Simulation summary

1. tetragonal Nb5 O8 Sr1 (space group P4/m), neutral interstitial B, 28-atom cell: OFR2 electronic density of states near the Fermi level (within about 0.4 eV) 0.194 states/eV per atom
2. monoclinic ordered Hf0.6Zr0.4S1.2Te0.8 (space group Cm): rVV10 electronic density of states near the Fermi level (within about 0.4 eV) 0.241 states/eV per atom
3. rhombohedral Al3 Cu2 Ni2 (space group R3m), Ni-site Pd (site 2 of 2), 12.5% Pd: PBEsol electronic density of states near the Fermi level (within about 0.4 eV) 0.535 states/eV per atom
4. ZrTi2V3C6 (space group C2/m): r²SCAN+rVV10 electronic density of states near the Fermi level (within about 0.4 eV) 0.396 states/eV per atom
5. tetragonal Cs3 O4 Pt1 (space group I4/mmm), O-site Se, 1 in 16: rev-vdW-DF2 electronic density of states near the Fermi level (within about 0.4 eV) 0.974 states/eV per atom
6. Ta5NbC6 (space group P-3m1), neutral B interstitial, 48-atom cell: optB88-vdW electronic density of states near the Fermi level (within about 0.4 eV) 0.308 states/eV per atom
7. A15 V3Ge: TM electronic density of states near the Fermi level (within about 0.4 eV) 1.252 states/eV per atom
8. TiTa3W2N6 (space group P3m1), P substituting for N (site 4 of 6), 5.56% P: r²SCAN+SOC electronic density of states near the Fermi level (within about 0.4 eV) 0.300 states/eV per atom, net μ_spin per cell 1.717 μ_B, largest local magnetic moment (spin contribution) 0.407 μ_B, maximum on-site orbital magnetic moment (absolute value) 0.013 μ_B
9. tetragonal ordered Ta0.5Nb0.5W (space group P4/mmm), Nb-site Cr, 1 in 8: r2SCAN electronic density of states near the Fermi level (within about 0.4 eV) 0.700 states/eV per atom
10. tetragonal Ag3 Ba2 Mg1 Sn4 (space group P-4m2), neutral Mg antisite on the Ag site (5-fold site), 30-atom cell: r²SCAN+SOC electronic density of states near the Fermi level (within about 0.4 eV) 0.400 states/eV per atom
11. trigonal ordered Sn0.6Ge0.4S0.4Se1.6 (space group P-3m1), S-site Bi, 1 in 6: TASK electronic density of states near the Fermi level (within about 0.4 eV) 0.305 states/eV per atom
12. rhombohedral Ge1 Sc2 Te1 (space group R-3m): r2SCAN electronic density of states near the Fermi level (within about 0.4 eV) 0.168 states/eV per atom